Crystal; System; Theory; Shortest bond from adsorbate O to surface Ni [angstrom]; Largest change in O-H bond length on adsorption [angstrom]
Ni(100) with adsorbed H2O and no other surface species or termination layer; coverage 1.04 per nm², intact; r2SCAN+rVV10; 2.15; 0.009